Simulation summary

clean RuAl(110), surface Ru atom (bonded to 6 Al and 4 Ru, and to Cl and W of the adsorbate; 0.2 Å above the adsorbate-free surface's top heavy atom; one of 2 alike) beside reacted WOCl4 (split into Cl3OW (on Al and Ru) and Cl (on Al and Ru)), at a coverage of 1.00/nm² by RPBE ΔSCF on r²SCAN+rVV10 geometries (remark: its lab check passed, but had no case like this; other products may be lower) => core-level Ru 3d5/2 binding-energy shift (relative to the substrate's own line) 0.48 eV